DFT results

formula  functional  remark  result
non-crystalline Hf0.46Al0.32Si0.22O1.84  r²SCAN+rVV10  a learned potential made the glass  dens. 6.187 g/cm3; Young's modulus (Y) 126 GPa; cation coordination number (mean) 5.32; average bond distance 1.947 angstrom; formation energy -3.38 eV atom⁻¹
non-crystalline Sn0.67Si0.25W0.08O2.08  r²SCAN with HSE06's shift  a learned potential made the glass  theoretical optical gap E_opt from Tauc extrapolation 3.20 eV; refractive index at a wavelength of 633 nm 1.927
non-crystalline Ga0.87Zn0.13O1.44  r²SCAN with HSE06's shift  a learned potential made the glass  refractive index at a wavelength of 633 nm 1.892
non-crystalline silicon-boron-nitrogen-hydrogen (48 at.% Si, 16 at.% B, 9 at.% N and 27 at.% H, 2.027 g/cm3)  r²SCAN+rVV10  a learned potential made the glass  Young's modulus (Y) 85.1 GPa; average coordination number 4.07; average bond distance 2.110 angstrom; formation energy 0.0198 eV atom⁻¹; hydrostatic pressure P -0.083 GPa
non-crystalline Zr0.5Ti0.35Ba0.15O1.85  r2SCAN  a learned potential made the glass  dielectric constant κ (static) 21.0
amorphous Al26.2Si7.7Lu4.6O61.5  r²SCAN+rVV10  a learned potential made the glass  dens. 3.783 g/cm3; Young's modulus (Y) 128 GPa; cation coordination number (mean) 4.64; average bond distance 1.848 angstrom; formation energy -3.23 eV atom⁻¹
amorphous Si61Y39 oxide  r2SCAN  a learned potential made the glass  dielectric constant κ (static) 8.80
non-crystalline Sn0.46Mg0.28Zn0.14In0.12O1.52  r²SCAN+rVV10  a learned potential made the glass  dens. 5.834 g/cm3; Young's modulus (Y) 125 GPa; cation coordination number (mean) 5.42; average bond distance 2.071 angstrom; formation energy -2.01 eV atom⁻¹